Simulation summary

PBEsol gives Mo₄VRu (space group P4/mmm) a DOS within ~0.2 eV of E_F of 0.933 states/eV per atom, a modulus of rigidity (Hill average) of 105.5 GPa, a polycrystalline Young's modulus (Hill) of 280.1 GPa, an elastic stiffness c11 of 430.2 GPa, an elastic stiffness c12 of 174.8 GPa and an elastic stiffness c13 of 199.9 GPa.
HSE06 gives delafossite PdCoO2 (space group R-3m) (+2.4% shear strain between [11-20] and [1-100]) a DOS within ~0.2 eV of E_F of 0.078 states/eV per atom.
HSE06 predicts that Ba₃PtN (space group Pm3̄m) has a DOS within ~0.2 eV of E_F of 0.421 states/eV per atom.
r2SCAN predicts that α-tantalum has a DOS within ~0.2 eV of E_F of 1.276 states/eV per atom, an average Fermi velocity of 6.141 10⁵ m/s, an intraband plasma frequency ω_p (isotropic average) of 8.856 eV and a direction-averaged resistivity scaling figure of merit (ρ_0λ) of 4.331 10⁻¹⁶ Ω m². Experimentally, Ta (Im-3m) has a plasma energy of 6.2 eV.
HSE06+D3(BJ) gives ordered AuBr₁.₅Cl₀.₅ (space group Pm) (at 2 GPa) (remark: doubtful: the run may have ended in a false, metastable or unconverged electronic or spin state) a DOS within ~0.2 eV of E_F of 0.527 states/eV per atom.
MS2 predicts that nickel germanide (space group P6₃/mmc) has a DOS within ~0.2 eV of E_F of 0.462 states/eV per atom and an average Fermi velocity of 7.136 10⁵ m/s.
HSE06 predicts that TaMo (space group Cmme) has a DOS within ~0.2 eV of E_F of 0.589 states/eV per atom and an average Fermi velocity of 6.495 10⁵ m/s.
PBEsol predicts that ZrNiCuAl (space group F4̄3m) has a DOS within ~0.2 eV of E_F of 0.445 states/eV per atom and an average Fermi velocity of 3.763 10⁵ m/s.
PBEsol predicts that Ba₂ScO₃ (space group Immm) (+1.5% uniaxial deformation along [001], cell otherwise fixed) has a DOS within ~0.2 eV of E_F of 0.137 states/eV per atom, an energy relative to the unstrained structure of 2.024 meV per atom and an applied uniaxial stress (σ > 0 for tension) of 2.321 GPa.
LDA gives tin telluride (space group P3m1) a DOS within ~0.2 eV of E_F of 0.223 states/eV per atom and an average Fermi velocity of 7.624 10⁵ m/s.
rVV10 gives NbSnS₂Se₂ (space group P3̄m1) (-1.2% biaxial strain parallel to (0001)) a DOS within ~0.2 eV of E_F of 0.395 states/eV per atom, an energy relative to the unstrained structure of 2.969 meV per atom and a mean in-plane stress σ_∥ (positive = tensile) of -1.759 GPa.
HSE06 predicts that Co3N (space group P6322) has a DOS within ~0.2 eV of E_F of 0.246 states/eV per atom, a near-E_F spin polarization of -86.60 % and a maximum atom-resolved spin moment of 2.143 Bohr magnetons.
PBEsol gives NbZrN (space group P4/nmm) a DOS within ~0.2 eV of E_F of 0.687 states/eV per atom, a modulus of rigidity (Hill average) of 74.34 GPa, a polycrystalline Young's modulus (Hill) of 198.5 GPa, an elastic stiffness c11 of 326.8 GPa, an elastic stiffness c12 of 166.2 GPa and an elastic stiffness c13 of 135.8 GPa.
optB88-vdW predicts that Hf₃NbCN₃ (space group Pmm2) (remark: doubtful: the k-mesh, or the interpolation on it, may be too coarse) has a DOS within ~0.2 eV of E_F of 0.300 states/eV per atom.
r2SCAN gives hexagonal PtSn (-0.8% biaxial strain parallel to (112̄0)) a DOS within ~0.2 eV of E_F of 0.342 states/eV per atom, an average Fermi velocity of 10.47 10⁵ m/s, an energy relative to the unstrained structure of 1.808 meV per atom and a mean in-plane stress σ_∥ (positive = tensile) of -1.704 GPa.
vdW-DF2 gives LuTi2Ga4 (space group I4/mmm) a DOS within ~0.2 eV of E_F of 0.815 states/eV per atom.